First-principles data

Task: estimate the HSE12 result for Ag5Al7 (space group Amm2, #38).
Answer: near-Fermi-level density of states (DOS, window half-width ≈ 0.4 eV) 0.238 states/eV per atom

Q: What does GGA-PBEsol give for TaPtSi (space group Pnma, #62)?
A: The near-Fermi-level density of states (DOS, window half-width ≈ 0.4 eV) is 0.521 states/eV per atom, the GH is 83.21 GPa, the E_Hill is 224.1 GPa, the isotropic Poisson ratio (VRH) is 0.347, the longitudinal sound speed in the polycrystalline material is 4.865 km/s and the transverse sound velocity vt of the polycrystalline aggregate is 2.356 km/s.